Computed values

isolated Y atom on substrate-free 1H-MoS2 single layer with a through-thickness S divacancy, one S atom missing from each face at the same lateral site
functional: r2SCAN+rVV10
remark: not checked against measurements
barrier to pass through the sheet from where it lands: 5.01 eV